Simulation summary

Calculations on GeBiSbTe4 [P2] (+2.4% biaxial strain in the (001) plane, other dimensions held) with LDA yield a ΔE vs. the undeformed cell of 9.837 meV atom⁻¹ and an average in-plane stress (tensile positive) of 1.925 GPa.
With SevenNet-0 (machine-learned potential), we obtain for 4H-zinc sulphide [P63mc] (+2.4% biaxial strain in the (0001) plane) a ΔE vs. the undeformed cell of 9.742 meV atom⁻¹ and an average in-plane stress (tensile positive) of 3.112 GPa.
Calculations on zinc germanium nitride [R3m] (+1% uniaxial strain along [0001]) with PBEsol yield a ΔE vs. the undeformed cell of 0.929 meV atom⁻¹ and a uniaxial stress (+ tensile, − compressive) of 2.801 GPa.
Calculations on 24R-silicon carbide (+0.75% biaxial strain in the (0001) plane) with PBEsol yield a ΔE vs. the undeformed cell of 2.091 meV atom⁻¹ and an average in-plane stress (tensile positive) of 4.327 GPa.
With rigid-ion Morse (force field), we obtain for SnGeO4 [Pmn21] (+2% uniaxial strain along [100], other dimensions held) a ΔE vs. the undeformed cell of 5.603 meV atom⁻¹ and a uniaxial stress (+ tensile, − compressive) of 8.236 GPa.
With GFN1-xTB (tight binding), we obtain for GaAl2As3 [Imm2] (-2.4% uniaxial strain along [100]) a ΔE vs. the undeformed cell of 3.378 meV atom⁻¹ and a uniaxial stress (+ tensile, − compressive) of -2.049 GPa.
Calculations on In3GaSbAs3 [R3m] (+0.5% biaxial strain in the (0001) plane) with LDA yield a ΔE vs. the undeformed cell of 0.530 meV atom⁻¹ and an average in-plane stress (tensile positive) of 0.609 GPa.
Calculations on GeSi7 [Pm] (+3% shear strain between [010] and [100]) with PET-OMat-S (machine-learned potential) yield a ΔE vs. the undeformed cell of 2.926 meV atom⁻¹ and a shear stress σs of 1.498 GPa.
With PET-MAD-S 1.6 (machine-learned potential), we obtain for NbMo3As4 [Pm] (-1% biaxial strain in the (001) plane) a ΔE vs. the undeformed cell of 1.881 meV atom⁻¹ and an average in-plane stress (tensile positive) of -1.803 GPa.
With PET-MAD-S 1.6 (machine-learned potential), we obtain for KNi2Se2 [I4/mmm] (+2% biaxial strain in the (001) plane, other dimensions held) a ΔE vs. the undeformed cell of 4.367 meV atom⁻¹ and an average in-plane stress (tensile positive) of 1.672 GPa.
With GFN1-xTB (tight binding), we obtain for WMoSe4 [Pmma] (-2% biaxial strain in the (100) plane) a ΔE vs. the undeformed cell of 8.704 meV atom⁻¹ and an average in-plane stress (tensile positive) of -3.738 GPa.
With PBE, we obtain for Na2TaNbO6 [R3] (+1% biaxial strain in the (0001) plane) a ΔE vs. the undeformed cell of 2.094 meV atom⁻¹ and an average in-plane stress (tensile positive) of 2.754 GPa.
Calculations on PtFe [R-3m] (-1% biaxial strain in the (0001) plane) with PBEsol (remark: not the ground state; doubtful) yield a ΔE vs. the undeformed cell of 4.526 meV atom⁻¹.
Calculations on potassium fluorotitanate [P-3m1] (+4.5% shear strain between [11-20] and [1-100]) with PBEsol yield a ΔE vs. the undeformed cell of 1.687 meV atom⁻¹ and a shear stress σs of 0.812 GPa.
With r²SCAN, we obtain for a sheet of MoSSe (+0.5% biaxial strain in its plane) a ΔE vs. the undeformed cell of 0.588 meV atom⁻¹ and a mean normal membrane stress (tension positive) of 0.767 N/m.
Calculations on wurtzite cadmium telluride (-0.5% uniaxial strain along [0001]) with MACE-MPA-0+D3(BJ) (machine-learned potential) yield a ΔE vs. the undeformed cell of 0.134 meV atom⁻¹ and a uniaxial stress (+ tensile, − compressive) of -0.250 GPa.